Computed values

single Pd adatom on the W(100) surface | transition-state theory on PBEsol with r2SCAN+rVV10's prefactor (remark: the same calculation in r2SCAN+rVV10 missed its lab check on barriers) | adatom hop rate per path along the second-easiest diffusion direction at 25 °C 0.0014 s⁻¹ | adatom hop rate per path along the second-easiest diffusion direction at 100 °C 1.5 s⁻¹ | adatom hop rate per path along the second-easiest diffusion direction at 250 °C 4500 s⁻¹ | adatom hop rate per path along the second-easiest diffusion direction at 400 °C 370000 s⁻¹